Simulation summary

orthorhombic scandium monogermanide (ScGe) (Cmcm), under biaxial strain of -0.5% in the (100) plane
functional: DFT (PBEsol)
near-Fermi-level density of states (DOS, window half-width ≈ 0.2 eV): 0.496 states/eV per atom
Fermi-surface average of v_F: 4.461 10⁵ m/s
E_strain: 0.678 meV/atom
mean biaxial stress (tension positive): -0.980 GPa

WCu (R-3m)
functional: DFT-LDA
near-Fermi-level density of states (DOS, window half-width ≈ 0.2 eV): 0.593 states/eV per atom
Fermi-surface average of v_F: 5.866 10⁵ m/s

Co2AlPb2 (P-3m1)
functional: DFT (r2SCAN)
near-Fermi-level density of states (DOS, window half-width ≈ 0.2 eV): 0.788 states/eV per atom

orthorhombic copper(I) gallium oxide (CuGaO₂) (Cmc2₁), under biaxial strain of +1.5% in the (001) plane
functional: rev-vdW-DF2
near-Fermi-level density of states (DOS, window half-width ≈ 0.2 eV): 0.362 states/eV per atom
E_strain: 1.979 meV/atom
mean biaxial stress (tension positive): 2.007 GPa

AgBiO3 (R-3), -1.6% biaxial strain in the (0001) plane
functional: RPBE
remark: doubtful
near-Fermi-level density of states (DOS, window half-width ≈ 0.2 eV): 0.203 states/eV per atom

hexagonal CuSbSr (P6₃/mmc)
functional: DFT (PBEsol)
remark: doubtful
near-Fermi-level density of states (DOS, window half-width ≈ 0.2 eV): 0.090 states/eV per atom

fcc platinum
functional: DFT (PBE)
near-Fermi-level density of states (DOS, window half-width ≈ 0.2 eV): 1.893 states/eV per atom
Fermi-surface average of v_F: 4.003 10⁵ m/s
isotropic shear modulus μ (Hill approximation): 54.59 GPa
isotropic Young's modulus in the Voigt–Reuss–Hill (VRH) scheme: 152.5 GPa
second-order elastic constant C44: 64.85 GPa
observed: shear modulus 60.9 GPa (fcc), Young's modulus 171 GPa (face-centered cubic), C44 77 GPa (fcc)

trigonal Co₅Fe (P3̄m1)
functional: WC
near-Fermi-level density of states (DOS, window half-width ≈ 0.2 eV): 1.109 states/eV per atom
electron spin polarization in an energy window around E_F: -66.27 %
highest spin moment of any atom: 2.421 μ_B

rhombohedral NiPd (R3̄m)
functional: rVV10
near-Fermi-level density of states (DOS, window half-width ≈ 0.2 eV): 1.502 states/eV per atom
Fermi-surface average of v_F: 2.987 10⁵ m/s
electron spin polarization in an energy window around E_F: -75.85 %
highest spin moment of any atom: 0.816 μ_B

tetragonal Ge₂TaZr (P4/mmm)
functional: DFT (PBE)
near-Fermi-level density of states (DOS, window half-width ≈ 0.2 eV): 0.526 states/eV per atom
Fermi-surface average of v_F: 4.515 10⁵ m/s

Rh (Fm-3m)
functional: DFT (PBEsol)
near-Fermi-level density of states (DOS, window half-width ≈ 0.2 eV): 1.289 states/eV per atom
Fermi-surface average of v_F: 6.125 10⁵ m/s

cubic gold (Au) (Fm3̄m)
functional: DFT (r2SCAN)
near-Fermi-level density of states (DOS, window half-width ≈ 0.2 eV): 0.271 states/eV per atom
Fermi-surface average of v_F: 14.22 10⁵ m/s
isotropic shear modulus μ (Hill approximation): 18.80 GPa
isotropic Young's modulus in the Voigt–Reuss–Hill (VRH) scheme: 54.21 GPa
second-order elastic constant C11: 170.7 GPa
second-order elastic constant C12: 148.3 GPa
observed: shear modulus 28 GPa (fcc, 293 K), Young's modulus 74.5 GPa (polycrystal, cast), C11 189 GPa (fcc), C12 162 GPa (fcc)